Task: estimate the PBEsol result for orthorhombic AlCu₂Co [Immm, No. 71] (+0.75% equibiaxial strain in (001)).
Answer: average DOS within approximately ±0.2 eV of the Fermi level 0.683 states/eV per atom, ⟨vF⟩ 3.397 10⁵ m/s, strain energy 1.378 meV atom⁻¹ and mean biaxial stress (tension positive) 2.689 GPa

Task: estimate the rev-vdW-DF2 result for Mg2Pb3S4Se [Imm2] (+1% biaxial strain in the (001) plane).
Answer: theoretical bandgap 0.9 eV

Q: What does PBEsol give for monoclinic IrCo₃Si₈ [C2/m, No. 12]?
A: The average DOS within approximately ±0.4 eV of the Fermi level is 0.347 states/eV per atom.

Q: What does PBEsol give for tetragonal ZrSi₅N₈ [I4̄, No. 82]?
A: The volume per atom is 11 Å³ per atom.